Calculated properties

diamond cubic Si (Fd-3m), Au on Si's site next to interstitial Na, charge +1, spin 1/2, about Cs symmetry, nucleus: Si with 3 Si at 2.28 to 2.47 Å, 1 Au at 2.49 Å and 1 Na at 2.57 Å, 3.84 Å from the atom with the most spin by r2SCAN on HSE06 geometries (remark: the ground state is unsure; rough, as it's sensitive to the k-mesh; the isotropic part lacks core polarization) -> ²⁹Si Fermi contact term 19.7 MHz, b(²⁹Si) (A∥ = a + 2b) 3.01 MHz
4H-SiC, C-on-Si antisite defect neighboring Ti replacing Si, 4H polytype, charge -1, spin 1/2, on the quasi-cubic site of Si and the quasi-cubic site of Si, about C1 symmetry, nucleus: Si with 4 C at 1.84 to 1.90 Å, 3.17 Å from the atom with the most spin by DD-PBE0 on HSE06 geometries (remark: the isotropic part lacks core polarization) -> ²⁹Si Fermi contact term -30.2 MHz, b(²⁹Si) (A∥ = a + 2b) -1.25 MHz